Simulation summary

Calculations on lanthanum yttrium phosphide (LaYP2) (R-3m, no. 166) with optB88-vdW yield a DOS within ~0.4 eV of E_F of 0.150 states/eV per atom.
With r2SCAN+SOC, we obtain for a neutral Y-on-Te antisite in YAsTe (P4/nmm, no. 129) (48-atom supercell) (remark: doubtful: the cells may differ in a second way, such as a distortion that only some of them made, so their differences needn't come from the stated change) a DOS within ~0.4 eV of E_F of 0.206 states/eV per atom.
With LAK, we obtain for P substituting for Se (site 3 of 3) in ZrMoSe3Te (P3m1) (1 in 12) a DOS within ~0.4 eV of E_F of 0.309 states/eV per atom.
Calculations on an In substitutional on Ga in Y-Sc-Cu-Ga compound YScCu2Ga2 (P-3m1, no. 164) (1-in-12 replacement) with HSE03 yield a DOS within ~0.4 eV of E_F of 0.419 states/eV per atom.